Rb2BiF5 (P4/mmm) / r2SCAN / crystal density 4.07 g/cm³ / cohesive energy 3.70 eV atom⁻¹
cristobalite-type BPO4 / r²SCAN+rVV10 / crystal density 2.85 g/cm³ / energy above the lowest-energy combination of other phases -182 meV atom⁻¹ / cohesive energy 6.06 eV atom⁻¹ [experiment: density = 2.807 g/cm³ (tetragonal, X-ray density, hydrothermally grown)]
UV2O8 (C2/m), no spin / r²SCAN+rVV10 / crystal density 5.53 g/cm³ / cohesive energy 6.25 eV atom⁻¹ [experiment: UV2O8 (orthorhombic, Pnma): density = 4.43 g/cm³ (experimental density)]
Mg2BeAsN (P4/mmm) / r2SCAN / crystal density 3.73 g/cm³ / density of states at the Fermi level 0.01 per eV per atom
monoclinic IrNbO2Cl4 (Cm) / r²SCAN+rVV10 / crystal density 5.00 g/cm³ / cohesive energy 4.62 eV atom⁻¹
PbTiGeO5 (C2/c) / r2SCAN / crystal density 6.50 g/cm³ / energy above the lowest-energy combination of other phases 5 meV atom⁻¹ / cohesive energy 5.47 eV atom⁻¹
YbCuSb (P63/mmc) / BEEF-vdW / crystal density 8.50 g/cm³ / density of states at the Fermi level 0.21 per eV per atom
rhombohedral SrPH (R3m) / r2SCAN / crystal density 3.16 g/cm³ / energy above the lowest-energy combination of other phases -70 meV atom⁻¹
hexagonal CaCuBi (P6_3/mmc) / r2SCAN / crystal density 6.97 g/cm³ / cohesive energy 3.33 eV atom⁻¹ / density of states at the Fermi level 0.027 per eV per atom
monoclinic BeBrCl (C2/m) / r²SCAN+rVV10 / crystal density 2.86 g/cm³ / energy above the lowest-energy combination of other phases 11 meV atom⁻¹ / cohesive energy 3.64 eV atom⁻¹
monoclinic AuTeBr7 (Cm) / r²SCAN+D4 / crystal density 4.20 g/cm³ / energy above the lowest-energy combination of other phases 53 meV atom⁻¹
rhombohedral PbHfO3 (R3m) / r2SCAN / crystal density 10.09 g/cm³ / energy above the lowest-energy combination of other phases 14 meV atom⁻¹